Calculated properties

Task: estimate the rev-vdW-DF2 result for atomic Cl adsorbed on Al-terminated Ni2Al3(10-11).
Answer: vibrational zero-point energy change accompanying adsorption 0.02 eV, net Bader charge of the adsorbate -0.88 e, adsorption-induced work function change at a coverage of one adsorbate per 1.21 nm² 0.19 eV and maximum harmonic vibrational wavenumber of the adsorbate 223 cm-1

Task: estimate the rev-vdW-DF2 result for C5H6 on the Al-terminated NiAl(100) surface.
Answer: vibrational zero-point energy change accompanying adsorption 0 eV, net Bader charge of the adsorbate -2.53 e, adsorption-induced work function change at a coverage of one adsorbate per 1.0 nm² 0.10 eV and maximum harmonic vibrational wavenumber of the adsorbate 2944 cm-1

Q: What does rev-vdW-DF2 give for Al(CH3CH(CH2)CH3)2(iPr-amd) adsorbed on Al/Cu-terminated η2-CuAl(001) (axes b < c < a) (iPr-amd: N,N'-diisopropylacetamidinate) (remark: some starts fell apart, so it may be short-lived)?
A: The vibrational zero-point energy change accompanying adsorption is -0.01 eV, the net Bader charge of the adsorbate is -1.72 e, the adsorption-induced work function change at a coverage of one adsorbate per 1.48 nm² is -0.42 eV and the maximum harmonic vibrational wavenumber of the adsorbate is 3023 cm-1.

Q: What does rev-vdW-DF2 give for CO2/Ir(100)?
A: The vibrational zero-point energy change accompanying adsorption is -0.01 eV, the net Bader charge of the adsorbate is -0.83 e, the adsorption-induced work function change at a coverage of one adsorbate per 1.19 nm² is 0.17 eV and the maximum harmonic vibrational wavenumber of the adsorbate is 1336 cm-1.

Task: estimate the rev-vdW-DF2 result for Al(CH3CH(CH2)CH3)Cl2 adsorbed on Al/Ru-terminated RuAl(110).
Answer: vibrational zero-point energy change accompanying adsorption -0.03 eV, net Bader charge of the adsorbate -0.12 e, adsorption-induced work function change at a coverage of one adsorbate per 1.01 nm² -0.19 eV and maximum harmonic vibrational wavenumber of the adsorbate 2999 cm-1

Q: What does rev-vdW-DF2 give for HfCpCl3 adsorbed on Hf/N-terminated HfN(100)?
A: The vibrational zero-point energy change accompanying adsorption is 0.01 eV, the net Bader charge of the adsorbate is -0.96 e, the adsorption-induced work function change at a coverage of one adsorbate per 1.03 nm² is 0.45 eV and the maximum harmonic vibrational wavenumber of the adsorbate is 3157 cm-1.

Task: estimate the rev-vdW-DF2 result for SiFI3/HfSi(210) (Si termination, lattice parameters b < c < a) (remark: an adsorbate has partly split; some starts fell apart, so it may be short-lived).
Answer: vibrational zero-point energy change accompanying adsorption -0.02 eV, net Bader charge of the adsorbate -0.97 e, adsorption-induced work function change at a coverage of one adsorbate per 1.07 nm² 0.73 eV and maximum harmonic vibrational wavenumber of the adsorbate 774 cm-1

Q: What does rev-vdW-DF2 give for CH3Br/MoSi2(110) (tetragonal phase, Mo/Si-terminated)?
A: The vibrational zero-point energy change accompanying adsorption is 0.02 eV, the net Bader charge of the adsorbate is 0.00 e, the adsorption-induced work function change at a coverage of one adsorbate per 1.25 nm² is -0.54 eV and the maximum harmonic vibrational wavenumber of the adsorbate is 3102 cm-1.

Task: estimate the rev-vdW-DF2 result for TiF3 on (131)-oriented C54 TiSi2 with a mixed Si/Ti terminating layer (crystal axes chosen so that a < b < c).
Answer: vibrational zero-point energy change accompanying adsorption 0.04 eV, net Bader charge of the adsorbate -0.28 e, adsorption-induced work function change at a coverage of one adsorbate per 1.11 nm² 0.48 eV and maximum harmonic vibrational wavenumber of the adsorbate 675 cm-1

Task: estimate the rev-vdW-DF2 result for cyclo[C(CO)CHCHCHCH]* on Rh(100).
Answer: vibrational zero-point energy change accompanying adsorption -0.02 eV, net Bader charge of the adsorbate -0.26 e, adsorption-induced work function change at a coverage of one adsorbate per 1.16 nm² -0.40 eV and maximum harmonic vibrational wavenumber of the adsorbate 3105 cm-1

Task: estimate the rev-vdW-DF2 result for AlCl3 adsorbed on θ-CuAl2(101) (Al/Cu-terminated).
Answer: vibrational zero-point energy change accompanying adsorption 0.01 eV, net Bader charge of the adsorbate -0.32 e, adsorption-induced work function change at a coverage of one adsorbate per 1.41 nm² 0.61 eV and maximum harmonic vibrational wavenumber of the adsorbate 513 cm-1

Task: estimate the rev-vdW-DF2 result for SiF2I2 adsorbed on Si-terminated ZrSi2(021) (axes c < a < b) (remark: some starts fell apart, so it may be short-lived).
Answer: vibrational zero-point energy change accompanying adsorption 0.01 eV, net Bader charge of the adsorbate -0.11 e, adsorption-induced work function change at a coverage of one adsorbate per 0.92 nm² -0.02 eV and maximum harmonic vibrational wavenumber of the adsorbate 899 cm-1